DFT results

| compound | symmetry | case | functional | remark | result |
|---|---|---|---|---|---|
| Y3PdAl5 | P31m | neutral Al monovacancy (V_Al) (6-fold site), relative to the pure elements, supercell of 27 atoms | HSE06 | doubtful: it includes the strain energy of another functional's geometry | E_f 2.6 eV |
| Hg2STe | P-4m2 | - | HSE06 | - | calculated gap between the highest occupied and lowest unoccupied levels 0.000 eV |
| MgCu5(100) surface | C2/m | d_slab = 7.8 Å | WC | doubtful: it includes the strain energy of another functional's geometry | specific surface energy 2.2 J/m2 |
| ScVPd14 | P4/mmm | neutral Sc antisite on the Pd site (Sc_Pd) (site 3 of 5), relative to the pure elements, supercell of 32 atoms | r2SCAN | - | E_f -3.1 eV |